DFT results

We ran DFT-r2SCAN on wurtzite AlN with 2.08% Li and 4.17% Hf on the cation sublattice (fully relaxed, single Al45Hf2LiN48 SQS, single domain) (remark: not checked against measurements) and found that its elastic stiffness coefficient c11 (Voigt notation) is 380 GPa, its elastic stiffness coefficient c12 (Voigt notation) is 136 GPa, its elastic stiffness coefficient c13 (Voigt notation) is 110 GPa, its elastic stiffness coefficient c33 (Voigt notation) is 340 GPa and its elastic stiffness coefficient c44 (Voigt notation) is 116 GPa. When scission of surface-bound OCHNCHC(O)O into surface-bound CHNCHO and CO2 on Cu(111) is calculated with harmonic transition-state theory on r2SCAN+rVV10//rev-vdW-DF2 (remark: the same calculation in rev-vdW-DF2 missed its lab check on barriers), the log10 kf(200 °C) in s⁻¹ is 2.6, the log10 kf(300 °C) in s⁻¹ is 4.7, the log10 kf(400 °C) in s⁻¹ is 6.2 and the log10 of the reverse rate constant in s⁻¹ at 300 °C, per site at unit coverages is 8.0. We ran DFT-r2SCAN on SnO2 (P42/mnm) with W on 4.17% of the Sn sites (1.1×10²¹ cm⁻³) (periodic array of neutral dopants, at the undoped r2SCAN lattice, no spin-orbit coupling) (remark: not checked against measurements; the band is ill-defined, so it's taken as rigid; dopant states pin the Fermi level, so the carrier count is an estimate) and found that its EF − E_CBM is 1.115 eV. When the reaction Mo((CH3)3CN)2(N(CH3)2)2* → Mo(CH3C(CH2)(CH3)N)((CH3)3CN)(N(CH3)2)2* + H* on Mo(111) is calculated with r2SCAN+rVV10//rev-vdW-DF2 (remark: the same calculation in rev-vdW-DF2 missed its lab check), the activation energy (Ea) relative to the adsorbed reactant state is 0.58 eV and the transition-state energy referenced to the vapor-phase reactant is -5.00 eV.